Simulation summary

Calculations on the initial uptake of Hf(NO3)4 with no inhibitor on Mo native oxide (a-MoO<sub>3</sub> model, OH density 4.1 nm⁻²) versus a-SiO<sub>2</sub> (OH density 4.1 nm⁻²) (precursor gas at 10 Pa) with transition-state theory on rev-vdW-DF2//r²SCAN+rVV10 (no better than guessing on published processes) (remark: this method missed its lab check on sticking probabilities; first steps on ideal surfaces, not a film's selectivity; one patch of a glass that a learned potential made; the slab has a lower form; this approach missed its lab check on selectivity) yield a decades of uptake selectivity, oxidised Mo over SiO<sub>2</sub>, at 150 °C of 4.6, a decades of uptake selectivity, oxidised Mo over SiO<sub>2</sub>, at 250 °C of 4.4 and a decades of uptake selectivity, oxidised Mo over SiO<sub>2</sub>, at 350 °C of 3.9.